Calculated properties

EuCr$_{2}$Os$_{4}$Si$_{2}$ [I4/mmm] by r2SCAN -> K$_{0}$ 188 GPa
CsAsTeO$_{6}$ [Imma] by r2SCAN -> K$_{0}$ 146 GPa
KLiO [P4/nmm] by r2SCAN -> K$_{0}$ 44 GPa
VOCl [Pmmn] by r2SCAN+rVV10 -> K$_{0}$ 44 GPa
SrPt2Si2 [P4/nmm], no spin by r2SCAN -> K$_{0}$ 126 GPa
BaHfP$_{2}$ [R$\bar{3}$m] by r2SCAN -> K$_{0}$ 77 GPa
AgZnVO$_{4}$ [Pc] by r2SCAN -> K$_{0}$ 55 GPa
Sc$_{3}$Ni$_{4}$Si$_{2}$B$_{2}$ [Immm] by PBE -> K$_{0}$ 153 GPa
EuTc$_{5}$H$_{4}$ [Cmmm] by r2SCAN -> K$_{0}$ 177 GPa
CsCeCdSe$_{3}$ [Cmcm] by r2SCAN -> K$_{0}$ 22 GPa
EuSb2TeO8 [C2, no. 5] by r2SCAN -> K$_{0}$ 101 GPa
GdBi(PO$_{4}$)$_{2}$ [I$\bar{4}$m2] by r2SCAN -> K$_{0}$ 136 GPa
CsCl-type VRu by PBE -> K$_{0}$ 243 GPa
VO(OH)2 [C2/c] by r2SCAN+rVV10 -> K$_{0}$ 78 GPa
KCd$_{4}$As$_{3}$ [R$\bar{3}$m] by r2SCAN -> K$_{0}$ 39 GPa
rocksalt LuTe [Fm$\bar{3}$m] by r2SCAN -> K$_{0}$ 72 GPa